Computed values

Calculations on a neutral N vacancy (VN) (site 1 of 3) in AlB3N3As (No. 6) (relative to the pure elements, supercell of 32 atoms) with DFT-HSE06 (remark: doubtful: it includes the strain energy of another functional's geometry) yield a ΔE_f of 2.78 eV. Calculations on a neutral Zr-on-Nb antisite in Zr3NbC2N2 (R-3m) (32-atom cell, from the pure elements) with DFT-HSE06 (remark: doubtful: it includes the strain energy of another functional's geometry) yield a ΔE_f of -0.63 eV. With DFT-HSE06, we obtain for a neutral Cu vacancy (VCu) in Ag-Cu compound Ag7Cu2 (No. 12) (supercell of 36 atoms, under copper-rich conditions) (remark: doubtful: it includes the strain energy of another functional's geometry) a ΔE_f of 0.50 eV. With PBEsol+D3, we obtain for a neutral B-on-Ga antisite (BGa) in GaBP2 (No. 26) (relative to the pure elements, supercell of 32 atoms) (remark: doubtful: it includes the strain energy of another functional's geometry) a ΔE_f of 0.49 eV. Calculations on a neutral H interstitial (H_i) in Ti-Ru-Al compound Ti5Ru6Al (No. 71) (relative to the pure elements, supercell of 24 atoms) with r2SCAN+SOC (remark: doubtful: it includes the strain energy of another functional's geometry) yield a ΔE_f of 0.19 eV. Calculations on a neutral O vacancy (Vac_O) (site 7 of 8) in zeta-V2O5 (supercell of 42 atoms, under oxygen-rich conditions) with WC (remark: doubtful: it includes the strain energy of another functional's geometry) yield a ΔE_f of 2.18 eV. Calculations on a neutral Si vacancy (VSi) (next to 2 Mo, 6 Si, 2 Ta and 2 Ti) in TiMo2TaSi4 (titanium molybdenum tantalum silicide) (No. 25) (relative to the pure elements, supercell of 32 atoms) with DFT-HSE06 (remark: doubtful: it includes the strain energy of another functional's geometry) yield a ΔE_f of 2.13 eV. With r2SCAN+D3(BJ)-ATM, we obtain for a neutral vanadium-on-Hf antisite in Hf-V-Ga compound HfV2Ga4 (No. 139) (relative to the pure elements, supercell of 28 atoms) (remark: doubtful: it includes the strain energy of another functional's geometry) a ΔE_f of 1.35 eV. Calculations on a neutral Si vacancy (VSi) (site 2 of 2) in W2TiSi2C5 (No. 160) (relative to the pure elements, supercell of 40 atoms) with PET-MAD-S 1.6 (machine-learned potential) yield a ΔE_f of 3.76 eV. With DFT-PBEsol, we obtain for a neutral O vacancy (VO) in YbBi2O4Cl (No. 123) (relative to the pure elements, supercell of 32 atoms) a ΔE_f of -0.20 eV. Calculations on a neutral O vacancy (VO) (site 2 of 2) in BaSr7Ti8O24 (barium strontium titanium oxide) (No. 221) (relative to the pure elements, supercell of 40 atoms) with SevenNet-l3i5 (machine-learned potential) yield a ΔE_f of 4.89 eV. With DFT-PBEsol, we obtain for a neutral O vacancy (site 7 of 8) in MgFe2P2O8 (P1) (26-atom cell, from the pure elements) a ΔE_f of 4.59 eV. Calculations on a neutral Sr vacancy in Sr2TiRuO6 (Fm-3m) (40-atom cell, from the pure elements) with DFT-r2SCAN yield a ΔE_f of 6.36 eV. Calculations on a neutral Zn-on-P antisite (ZnP) in SrCaZnPAs (No. 36) (relative to the pure elements, supercell of 30 atoms) with PET-OMat-S+D3(BJ) (machine-learned potential) yield a ΔE_f of 3.37 eV. Calculations on a neutral Sc vacancy (VSc) in ScFeSi (scandium iron silicide) (No. 129) (relative to the pure elements, supercell of 24 atoms) with DFT-HSE06 (remark: doubtful: it includes the strain energy of another functional's geometry) yield a ΔE_f of 3.75 eV. Calculations on a neutral Pd vacancy (VPd) (8-fold site) in Sc-Zr-Pd compound Sc2ZrPd3 (No. 123) (relative to the pure elements, supercell of 24 atoms) with DFT-PBEsol yield a ΔE_f of 2.40 eV. Calculations on a neutral Al vacancy (site 3 of 3) in GaAlO3 (Cm) (30-atom cell, from the pure elements) with DFT-r2SCAN yield a ΔE_f of 12.31 eV. With WC, we obtain for a neutral O vacancy (VO) (site 1 of 3) in Ti4CO5 (No. 2) (relative to the pure elements, supercell of 30 atoms) (remark: doubtful: it includes the strain energy of another functional's geometry) a ΔE_f of 5.51 eV. With DFT-PBEsol, we obtain for a neutral As-on-Sb antisite (site 1 of 2) in In4AsSb3 (I-42m) (32-atom cell, from the pure elements) a ΔE_f of -0.10 eV. Calculations on a neutral O vacancy (VO) (site 1 of 3) in Ruddlesden-Popper SrGd2Al2O7 (relative to the pure elements, supercell of 48 atoms) with SevenNet-l3i5+D3(BJ) (machine-learned potential) yield a ΔE_f of 6.82 eV. With SOGGA, we obtain for neutral interstitial Mg (Mg_i) in Sr-Mg-Ag-Zn compound SrMg4AgZn2 (No. 166) (relative to the pure elements, supercell of 32 atoms) (remark: doubtful: it includes the strain energy of another functional's geometry) a ΔE_f of 0.50 eV. Calculations on a neutral Ir vacancy in IrPd3 (I4/mmm) (32-atom cell, Ir-rich) with DFT-HSE06 (remark: doubtful: it includes the strain energy of another functional's geometry) yield a ΔE_f of 0.30 eV. With DFT-HSE06, we obtain for neutral interstitial Zn (Zn_i) in Ni-Zn-Ga compound NiZnGa (No. 47) (relative to the pure elements, supercell of 36 atoms) (remark: doubtful: it includes the strain energy of another functional's geometry) a ΔE_f of 0.54 eV. Calculations on neutral interstitial Mg (Mg_i) in Mg2CdZnS4 (magnesium cadmium zinc sulfide) (No. 156) (relative to the pure elements, supercell of 48 atoms) with DFT-HSE06 (remark: doubtful: it includes the strain energy of another functional's geometry) yield a ΔE_f of 1.54 eV. Calculations on a neutral O interstitial (O_i) in CsCaSbCl6 (No. 149) (relative to the pure elements, supercell of 27 atoms) with MACE-MPA-0 (machine-learned potential) yield a ΔE_f of 0.34 eV. With DFT-r2SCAN, we obtain for a neutral K vacancy (VK) in KNa2PO3S (No. 8) (relative to the pure elements, supercell of 32 atoms) a ΔE_f of 4.15 eV. Calculations on a neutral H interstitial in Hf4AlC3 (P63/mmc) (48-atom cell, from the pure elements) with MACE-MPA-0 (machine-learned potential) yield a ΔE_f of -0.09 eV. Calculations on a neutral Sn-on-In antisite (SnIn) (6-fold site) in SnGeIn4Se8 (No. 160) (relative to the pure elements, supercell of 28 atoms) with r2SCAN+D3(BJ)-ATM+SOC (remark: doubtful: it includes the strain energy of another functional's geometry) yield a ΔE_f of 0.76 eV. Calculations on a neutral Ti-on-Au antisite (TiAu) in Ti-Pt-Au compound TiPtAu (No. 107) (relative to the pure elements, supercell of 27 atoms) with DFT-r2SCAN yield a ΔE_f of 1.00 eV. Calculations on a neutral Ba vacancy in BaCaZn2Ga2 (P-3m1) (24-atom cell, from the pure elements) with DFT-PBEsol yield a ΔE_f of 2.91 eV. With DFT-HSE06, we obtain for a neutral H interstitial in YRu2Zn2C (P4/mmm) (24-atom cell, from the pure elements) (remark: doubtful: it includes the strain energy of another functional's geometry) a ΔE_f of -0.05 eV. With r2SCAN-L, we obtain for a neutral Ti vacancy (13-fold site) in Ti6PdSb2 (P31m) (27-atom cell, from the pure elements) (remark: doubtful: it includes the strain energy of another functional's geometry) a ΔE_f of 1.99 eV.